First-principles data

## *Mo(NH)F$_4$ → *Mo(HF)NF$_3$ on β-Mo$_2$N(001) (Mo/N termination)
harmonic transition-state theory on optB88-vdW//rev-vdW-DF2 results
remark: the same calculation in rev-vdW-DF2 missed its lab check on barriers
base-10 logarithm of the forward reaction rate constant in s⁻¹ at 200 °C: 1.3
base-10 logarithm of the forward reaction rate constant in s⁻¹ at 300 °C: 3.3
base-10 logarithm of the forward reaction rate constant in s⁻¹ at 400 °C: 4.8
log10 of the reverse rate coefficient in s⁻¹ at 300 °C: 12.2

## AlN(0001) with three NH$_2$ and one NH$_3$ per four outermost Al atoms, one on each, O atom (bonded to Mo; accepting an H bond from N; one of 2 alike) of intact adsorbed MoO2Cl2, θ = 1.00 nm⁻²
HSE06 ΔSCF on r2SCAN+rVV10 geometries results
remark: its lab check passed, but had no case like this; the slab has an unscreened polarization field; the slab's own field lowers the top's lines by roughly 0.55 eV against the substrate's; less sure, as electrons probably drifted into a level that the hole pulls down
O 1s binding energy (referenced to the vacuum level of the adsorbate-free surface, calibrated to one measured line): 535.35 eV